DFT results

bare copper(110), reaction Ru(tmm)(CO)3 → Ru(CO)3* + tmm* (Ru(tmm)(CO)3 = tricarbonyl(trimethylenemethane)ruthenium) at a full inhibitor layer of (dimethylamino)trimethylsilane (bound by SiMe3(NMe2) → SiC5H14N* + ½ H2; 1.9 per nm²), less one molecule per cell,, 1.08 nm² surface unit cell, gas-phase pressure of 10 Pa by transition-state theory on rev-vdW-DF2//r²SCAN+rVV10 (remark: not checked against measurements; from a constrained structure, not a true saddle; the product can fall back, so it assumes a further step that takes 1 s; with estimated vibrations) → log₁₀ of the net reaction rate per surface site (s⁻¹) at 150 °C, side reactions ignored 2.8, log₁₀ of the net reaction rate per surface site (s⁻¹) at 250 °C, side reactions ignored 2.6, log₁₀ of the net reaction rate per surface site (s⁻¹) at 350 °C, side reactions ignored 0.4
a-HfO₂ slab with 6.7 surface OH per nm², reaction Hf(NEtMe)4 → HfC12H32N4(H)* (in which the surface's O-H bond parts, with what it took from the surface in brackets; Hf(NEtMe)4 = tetrakis(ethylmethylamido)hafnium) at a full inhibitor layer of butylphosphonic acid (bound by BuPO3H2 + OH* → PC4H10O3* + H2O; 3.3 per nm²), 1.19 nm² surface unit cell, gas-phase pressure of 10 Pa by transition-state theory on rev-vdW-DF2//r²SCAN+rVV10 (remark: not checked against measurements; an unconfirmed saddle; one patch of a glass that a learned potential made; the product can fall back, so it assumes a further step that takes 1 s; with estimated vibrations) → log₁₀ of the net reaction rate per surface site (s⁻¹) at 150 °C, side reactions ignored -21.2, log₁₀ of the net reaction rate per surface site (s⁻¹) at 250 °C, side reactions ignored -20.6, log₁₀ of the net reaction rate per surface site (s⁻¹) at 350 °C, side reactions ignored -20.2
bare W(110), reaction [C4H9S]* + HfCp(OMe)3 → OMe* + [C4H9S]Hf(C5H5)(OMe)2 (HfCp(OMe)3 = (cyclopentadienyl)trimethoxohafnium) at a full inhibitor layer of butanethiol (bound by BuSH → C4H9S* + ½ H2; 6.1 per nm²), less one molecule per cell,, 1.48 nm² cell, gas at 10 Pa by transition-state theory on optB88-vdW//r²SCAN+rVV10 (remark: not checked against measurements; from a constrained structure, not a true saddle; the final products' energy is unknown; the reference layer relaxed to a lower form; with estimated vibrations) → log₁₀ of the net reaction rate per surface site (s⁻¹) at 150 °C, side reactions ignored -41.5, log₁₀ of the net reaction rate per surface site (s⁻¹) at 250 °C, side reactions ignored -35.0, log₁₀ of the net reaction rate per surface site (s⁻¹) at 350 °C, side reactions ignored -30.6
methylated a-SiO₂ (SiOCH model) with 2.8 Si-CH₃ and 1.4 OH per nm², reaction C2H3O2* + HCl → AcOH + Cl* at a full inhibitor layer of acetic acid (bound by AcOH + OH* → C2H3O2* + H2O; 0.7 per nm²), 1.45 nm² surface unit cell, gas-phase pressure of 10 Pa by transition-state theory on HSE06-D3(BJ)//r²SCAN+rVV10 (remark: r2SCAN+rVV10 missed its lab check on layers' densities and losses; a higher saddle may lie on the way; one patch of a glass that a learned potential made; the saddle covers only part of the step; the slab may have a lower form) → log₁₀ of the net reaction rate per surface site (s⁻¹) at 150 °C, side reactions ignored -4.7, log₁₀ of the net reaction rate per surface site (s⁻¹) at 250 °C, side reactions ignored -3.7, log₁₀ of the net reaction rate per surface site (s⁻¹) at 350 °C, side reactions ignored -3.1, log₁₀ of the net reaction rate per surface site (s⁻¹) at 450 °C, side reactions ignored -2.6
bare TiN(100) surface, reaction [C4H7O]* + Mo(CO)6 → [C4H7O]Mo(CO)5* + CO at a full inhibitor layer of butanal (bound by butanal → C4H7O* + ½ H2; 5.6 per nm²), 1.78 nm² surface unit cell, gas-phase pressure of 10 Pa by transition-state theory on optB88-vdW//r²SCAN+rVV10 (remark: not checked against measurements; an unconfirmed saddle; the separated products may be too high; with estimated vibrations) → log₁₀ of the net reaction rate per surface site (s⁻¹) at 150 °C, side reactions ignored -25.6, log₁₀ of the net reaction rate per surface site (s⁻¹) at 250 °C, side reactions ignored -21.1, log₁₀ of the net reaction rate per surface site (s⁻¹) at 350 °C, side reactions ignored -18.0
bare ruthenium(0001), reaction HfCp2Me2 → Hf(C5H5)Me2* + C5H5* (HfCp2Me2 = bis(cyclopentadienyl)dimethylhafnium) at a full inhibitor layer of bis(dimethylamino)dimethylsilane (bound by SiMe2(NMe2)2 → SiC6H17N2* + ½ H2; 1.9 per nm²), less one molecule per cell,, 1.57 nm² surface unit cell, gas-phase pressure of 10 Pa by transition-state theory on rev-vdW-DF2//r²SCAN+rVV10 (remark: not checked against measurements; a product has no bond to the surface, and might desorb; an unconfirmed saddle; the product can fall back, so it assumes a further step that takes 1 s; with estimated vibrations) → log₁₀ of the net reaction rate per surface site (s⁻¹) at 150 °C, side reactions ignored -12.4, log₁₀ of the net reaction rate per surface site (s⁻¹) at 250 °C, side reactions ignored -12.0, log₁₀ of the net reaction rate per surface site (s⁻¹) at 350 °C, side reactions ignored -12.4